First-principles data

crystal  symmetry  method  area of the smallest cell lattice-matched to germanium (001) to within 2% [Å²]  in-plane strain for the best simple epitaxial match to the germanium (001) substrate [%]
aluminum oxyfluoride (AlOF)  Pnma  r²SCAN  80  15.1